r²SCAN+rVV10 run on BaTe2F10 (space group C2/c) finished: mean Bader atomic volume of barium = 22.9 Å³, mean Bader atomic volume of tellurium = 15.1 Å³, mean Bader atomic volume of fluorine = 13.8 Å³
DFT-r2SCAN run on Sr3Pd2Ga3 (space group Cmcm) finished: mean Bader atomic volume of strontium = 20.9 Å³, mean Bader atomic volume of palladium = 27.7 Å³, mean Bader atomic volume of gallium = 27.5 Å³
DFT-r2SCAN run on InGa14Sn (space group Amm2) finished: mean Bader atomic volume of indium = 24.0 Å³, mean Bader atomic volume of gallium = 19.7 Å³, mean Bader atomic volume of tin = 26.2 Å³
DFT-r2SCAN run on Sr2Ti6O11N2 (space group Cm) finished: mean Bader atomic volume of strontium = 17.7 Å³, mean Bader atomic volume of titanium = 7.1 Å³, mean Bader atomic volume of oxygen = 14.0 Å³, mean Bader atomic volume of nitrogen = 14.2 Å³
r²SCAN+U+rVV10 run on WI2Cl2 (space group Cmmm) finished: mean Bader atomic volume of tungsten = 15.3 Å³, mean Bader atomic volume of iodine = 38.9 Å³, mean Bader atomic volume of chlorine = 30.1 Å³
DFT-r2SCAN run on Au2AgIn (space group I4/mmm) finished: mean Bader atomic volume of gold = 20.6 Å³, mean Bader atomic volume of silver = 16.4 Å³, mean Bader atomic volume of indium = 16.1 Å³
DFT-r2SCAN run on Ti4IrAl (space group C2/m) finished: mean Bader atomic volume of titanium = 12.8 Å³, mean Bader atomic volume of iridium = 25.1 Å³, mean Bader atomic volume of aluminum = 18.4 Å³
DFT-r2SCAN run on Ni2AuGe4 (space group R-3m) finished: mean Bader atomic volume of nickel = 12.2 Å³, mean Bader atomic volume of gold = 22.0 Å³, mean Bader atomic volume of germanium = 16.1 Å³
DFT-r2SCAN run on Zr2RhGa (space group P21/m) finished: mean Bader atomic volume of zirconium = 15.1 Å³, mean Bader atomic volume of rhodium = 24.4 Å³, mean Bader atomic volume of gallium = 21.1 Å³
DFT-r2SCAN run on AuAlS2 (space group Cc) finished: mean Bader atomic volume of gold = 24.4 Å³, mean Bader atomic volume of aluminum = 5.2 Å³, mean Bader atomic volume of sulfur = 28.8 Å³
r²SCAN+rVV10 run on C9H21Bi (space group Pc) finished: mean Bader atomic volume of carbon = 9.6 Å³, mean Bader atomic volume of bismuth = 33.4 Å³, mean Bader atomic volume of hydrogen = 7.0 Å³
DFT-r2SCAN run on Ti6CuZn5 (space group Cmmm) finished: mean Bader atomic volume of titanium = 11.9 Å³, mean Bader atomic volume of copper = 18.0 Å³, mean Bader atomic volume of zinc = 18.7 Å³
DFT-r2SCAN run on Sc3CuC2 (space group P63/mmc) finished: mean Bader atomic volume of scandium = 10.4 Å³, mean Bader atomic volume of copper = 24.6 Å³, mean Bader atomic volume of carbon = 17.8 Å³
DFT-r2SCAN run on CaCr4C4 (space group I4/m) finished: mean Bader atomic volume of calcium = 11.3 Å³, mean Bader atomic volume of chromium = 9.3 Å³, mean Bader atomic volume of carbon = 12.2 Å³
DFT-r2SCAN run on Mg14SiBi (space group Amm2) finished: mean Bader atomic volume of magnesium = 16.7 Å³, mean Bader atomic volume of silicon = 40.6 Å³, mean Bader atomic volume of bismuth = 46.6 Å³
DFT-r2SCAN run on Cu3Sn (space group Cmcm) finished: mean Bader atomic volume of copper = 12.6 Å³, mean Bader atomic volume of tin = 18.2 Å³
DFT-r2SCAN run on Ta2AuAl3 (space group P63/mmc) finished: mean Bader atomic volume of tantalum = 18.3 Å³, mean Bader atomic volume of gold = 27.3 Å³, mean Bader atomic volume of aluminum = 8.7 Å³
DFT-r2SCAN run on BaIn4F12 (space group Im-3m) finished: mean Bader atomic volume of barium = 22.6 Å³, mean Bader atomic volume of indium = 14.1 Å³, mean Bader atomic volume of fluorine = 16.6 Å³
DFT-r2SCAN run on BaGaGe (space group P63/mmc) finished: mean Bader atomic volume of barium = 29.1 Å³, mean Bader atomic volume of gallium = 24.5 Å³, mean Bader atomic volume of germanium = 30.0 Å³
DFT-r2SCAN run on Ac2ONF (space group P3m1) finished: mean Bader atomic volume of actinium = 23.4 Å³, mean Bader atomic volume of oxygen = 15.3 Å³, mean Bader atomic volume of nitrogen = 19.2 Å³, mean Bader atomic volume of fluorine = 14.3 Å³
r²SCAN+rVV10 run on PdSe2 (space group R-3m) finished: mean Bader atomic volume of palladium = 15.3 Å³, mean Bader atomic volume of selenium = 25.3 Å³
DFT-r2SCAN run on Lu3Pd5 (space group Cmcm) finished: mean Bader atomic volume of lutetium = 14.1 Å³, mean Bader atomic volume of palladium = 21.2 Å³
DFT-r2SCAN run on HfZnIn (space group P-6m2) finished: mean Bader atomic volume of hafnium = 17.2 Å³, mean Bader atomic volume of zinc = 17.5 Å³, mean Bader atomic volume of indium = 22.4 Å³
DFT-r2SCAN run on gadolinium molybdate (space group Pba2) finished: mean Bader atomic volume of gadolinium = 14.8 Å³, mean Bader atomic volume of molybdenum = 11.4 Å³, mean Bader atomic volume of oxygen = 17.7 Å³
DFT-r2SCAN run on Sc3CoNi (space group Pmmn) finished: mean Bader atomic volume of scandium = 12.6 Å³, mean Bader atomic volume of cobalt = 25.4 Å³, mean Bader atomic volume of nickel = 25.3 Å³
DFT-r2SCAN run on YAu3 (space group Fm-3m) finished: mean Bader atomic volume of yttrium = 13.9 Å³, mean Bader atomic volume of gold = 22.1 Å³
DFT-r2SCAN run on Li3Ag5F8 (space group R-3m) finished: mean Bader atomic volume of lithium = 3.1 Å³, mean Bader atomic volume of silver = 17.0 Å³, mean Bader atomic volume of fluorine = 12.8 Å³
DFT-r2SCAN run on RbSb2O4(PO4) (space group C2/c) finished: mean Bader atomic volume of rubidium = 25.9 Å³, mean Bader atomic volume of antimony = 8.9 Å³, mean Bader atomic volume of phosphorus = 2.7 Å³, mean Bader atomic volume of oxygen = 15.0 Å³
r²SCAN+rVV10 run on NaLaSn2Se4 (space group P2/m) finished: mean Bader atomic volume of sodium = 9.7 Å³, mean Bader atomic volume of lanthanum = 22.4 Å³, mean Bader atomic volume of tin = 23.9 Å³, mean Bader atomic volume of selenium = 35.3 Å³
DFT-r2SCAN run on Hf3Ni4As4 (space group Pm) finished: mean Bader atomic volume of hafnium = 13.4 Å³, mean Bader atomic volume of nickel = 12.9 Å³, mean Bader atomic volume of arsenic = 20.4 Å³
DFT-r2SCAN run on Ni9SbAs2 (space group P4/mmm) finished: mean Bader atomic volume of nickel = 10.7 Å³, mean Bader atomic volume of antimony = 16.0 Å³, mean Bader atomic volume of arsenic = 14.3 Å³
r²SCAN+rVV10 run on AuInZrTe3 (space group P21/m) finished: mean Bader atomic volume of gold = 23.1 Å³, mean Bader atomic volume of indium = 27.6 Å³, mean Bader atomic volume of zirconium = 14.8 Å³, mean Bader atomic volume of tellurium = 35.4 Å³